formula & symmetry & functional & Mo 4d orbital occupancy per atom & centre of gravity of the occupied Mo 4d states with respect to the top of the valence band [eV] & O 2p orbital occupancy per atom & centre of gravity of the occupied O 2p states with respect to the top of the valence band [eV] \\
\hline
Na3Sr2MoO6 & C2/m & r2SCAN+U & 3.5 & -4.66 & 5.2 & -3.18 \\